Calculated properties

formula & space group & method & remark & formation energy per atom [eV/atom] \\
\hline
CdPbSe2 & P4/mmm & rVV10 & - & -0.5 \\
Au2Cu3In & P-6m2 & vdW-DF-cx & doubtful: it includes the strain energy of another functional's geometry & 0.1 \\